Computed values

Calculations on tricarbonyl(2,3-dimethylbutadiene)ruthenium adsorbed on a full inhibitor layer of (dimethylamino)trimethylsilane (bound by SiMe3(NMe2) + H* → SiC3H9* + C2H7N; 2.8 per nm²), less one molecule per cell, on amorphous SiO2 with 4.1 OH/nm² (surface cell area 1.45 nm², p = 10 Pa) with transition-state theory on r2SCAN+rVV10 (remark: not checked against measurements; one patch of a glass that a learned potential made; the slab has a lower form; with estimated vibrations) yield a log10 of the equilibrium site occupancy (fraction of sites) by the intact molecule at 250 °C, neglecting reactions of -9.1. Calculations on MoCl5 adsorbed on a full inhibitor layer of dichlorodimethylsilane (bound by SiMe2Cl2 + H* → SiC2H6Cl* + HCl; 2.6 per nm²) on amorphous Si3N4 with 4.3 NH2 and 4.3 NH per nm² (1.16 nm² cell, gas at 10 Pa) with transition-state theory on optB88-vdW//r2SCAN+rVV10 (remark: not checked against measurements; its electronic state is in doubt; one patch of a glass that a learned potential made; the slab has a lower form; with estimated vibrations) yield a log10 of the equilibrium site occupancy (fraction of sites) by the intact molecule at 400 °C, neglecting reactions of -7.7. Calculations on tricarbonyl(trimethylenemethane)ruthenium adsorbed on a full inhibitor layer of methanethiol (bound by MeSH → CH3S* + ½ H2; 6.2 per nm²), less one molecule per cell, on bare TiN(100) surface (surface cell area 1.78 nm², p = 10 Pa) with transition-state theory on rev-vdW-DF2//r2SCAN+rVV10 (remark: not checked against measurements; with estimated vibrations) yield a log10 of the equilibrium site occupancy (fraction of sites) by the intact molecule at 250 °C, neglecting reactions of -13.0. Calculations on MoCl5 adsorbed on a full inhibitor layer of bis(dimethylamino)dimethylsilane (bound by SiMe2(NMe2)2 + H* → SiC4H12N* + C2H7N; 1.8 per nm²), less one molecule per cell, on amorphous Al2O3 with 7.2 OH/nm² (surface cell area 1.11 nm², p = 10 Pa) with transition-state theory on HSE06-D3(BJ)//r2SCAN+rVV10 (remark: not checked against measurements; one patch of a glass that a learned potential made; the slab has a lower form; with estimated vibrations) yield a log10 of the equilibrium site occupancy (fraction of sites) by the intact molecule at 400 °C, neglecting reactions of -0.5. With transition-state theory on r2SCAN+rVV10, we obtain for MoCl5 adsorbed on a full inhibitor layer of isopropanol (bound by iPrOH → C3H7O* + ½ H2; 4.0 per nm²), less one molecule per cell, on clean tungsten (110) surface (surface cell area 1.48 nm², p = 10 Pa) (remark: not checked against measurements; with estimated vibrations) a log10 of the equilibrium site occupancy (fraction of sites) by the intact molecule at 400 °C, neglecting reactions of 0.0. Calculations on butanal adsorbed on clean ruthenium (0001) surface (surface cell area 1.01 nm², p = 10 Pa) with transition-state theory on r2SCAN+rVV10 yield a log10 of the equilibrium site occupancy (fraction of sites) by the intact molecule at 250 °C, neglecting reactions of 0.0. Calculations on MoCl5 adsorbed on a full inhibitor layer of acetylacetone (enol) (bound by Hacac → C5H7O2* + ½ H2; 3.3 per nm²), less one molecule per cell, on clean molybdenum (110) surface (surface cell area 1.54 nm², p = 10 Pa) with transition-state theory on rev-vdW-DF2//r2SCAN+rVV10 (remark: not checked against measurements; with estimated vibrations) yield a log10 of the equilibrium site occupancy (fraction of sites) by the intact molecule at 400 °C, neglecting reactions of 0.0. With transition-state theory on optB88-vdW//r2SCAN+rVV10, we obtain for H2 adsorbed on amorphous HfO2 surface with 6.7 OH groups per nm² following the reaction MoOCl4 → MoOCl3* + Cl* (surface cell area 1.19 nm², p = 10 Pa) (remark: not checked against measurements; one patch of a glass that a learned potential made; the precursor's own reaction is doubtful; the reference surface relaxed to a lower form) a log10 of the equilibrium site occupancy (fraction of sites) by the intact molecule at 250 °C, neglecting reactions of -6.6.